| compound | system | method | remark | result |
|---|---|---|---|---|
| substrate-free HfO₂ film with a thickness of 3 cation layers, cut parallel to the (111) plane of the polar Pca21 crystal | unpassivated film, lattice optimized in the film plane, pre-relaxation areas, c is the polar axis | HSE06 on r2SCAN+rVV10 geometries | this method missed its lab check; the k-mesh can miss a band edge | ionisation energy (from the bulk band edge, polarization's positive face) 7.35 eV; ionisation energy (from the bulk band edge, polarization's negative face) 8.82 eV |
| substrate-free ZrO₂ film with a thickness of 5 cation layers, cut parallel to the (111) plane of the polar Pca21 crystal | spontaneous polarization along c, positive termination takes up 1 OH⁻ and negative termination 1 H⁺, both per 46 Å² | r2SCAN+rVV10 | not checked against measurements; sensitive to the arrangement of H; the k-mesh can miss a band edge | ionisation energy (polarization's positive face) 6.52 eV; ionisation energy (polarization's negative face) 6.14 eV; electron affinity (polarization's positive face) 2.42 eV; electron affinity (polarization's negative face) 2.03 eV; computed band gap (counting any surface states) 4.10 eV |
| isolated slab with 8 metal-atom layers built from bulk P21/c Hf₀.₅Zr₀.₅O₂ in the (1̄01) orientation | alternating planes of hafnium and zirconium, uptake of 5 H₂O per 35 Å² cell on each face | one-shot HSE06 on r2SCAN+rVV10 orbitals and geometries | this method missed its lab check; some molecules are loosely bound and turn easily; sensitive to the arrangement of H; the k-mesh can miss a band edge | ionisation energy (from the bulk band edge, mean of both faces) 7.01 eV |